Calculated properties

TASK gives RbNaTeCl₆ (space group P312, No. 149) a calculated direct band gap of 3.976 eV.

DFT-LDA predicts that wurtz-kesterite Ag₂ZnSiS₄ has a mean atomic volume of 20 A^3/atom.

GGA-PBEsol predicts that HfSnO4 (space group I41/a) has a relative permittivity εr (electronic contribution, averaged over directions) of 5.142, an orientationally averaged refractive index in the long-wavelength limit of 2.268 and a ne − no of -0.098.

PET-OMAD-S (machine-learned potential) gives Y2SnS (space group R-3m) a lowest ω_opt(Γ) (< 0 if imaginary) of 111.5 1/cm.

PET-OMat-S (machine-learned potential) predicts that Pb₂C (space group I4̄m2, No. 119) (remark: without LO-TO splitting) has a highest phonon wavenumber at q = 0 (without LO–TO splitting) of 493 1/cm.

r²SCAN predicts that CaCd2Zn2Te5 (space group R3m) (-1.5% uniaxial strain along [0001]) has an energy difference ΔE with respect to the unstrained lattice of 1.412 meV per atom and a σ (uniaxial, tension positive) of -0.877 GPa.

r²SCAN predicts that SrIn₄AgPd₂ (space group Immm, No. 71) has a density of states within about 0.2 eV of the Fermi energy of 0.371 states/eV per atom.

PBEsol+SOC gives LaCo₂Ga₂ (space group I4/mmm, No. 139) a density of states within about 0.2 eV of the Fermi energy of 0.565 states/eV per atom.

GGA-PBEsol predicts that AgZn₂InO₄ (space group I4̄2m, No. 121) (-2% uniaxial strain along [110]) (remark: without LO-TO splitting) has a highest phonon wavenumber at q = 0 (without LO–TO splitting) of 556 1/cm.

GGA-PBEsol gives PdNiB2 (space group Pmn21) a room-temperature resistivity of 26 uOhm cm.

r2SCAN+D3(BJ) predicts that Hf2TiS2Se4 (space group P3m1) (-3% biaxial strain in the (0001) plane) has a strain component in the direction normal to (0001) of 1.341 %.

SCAN predicts that PdRhIn₂ (space group Fm3̄m, No. 225) has a mean atomic volume of 17 A^3/atom.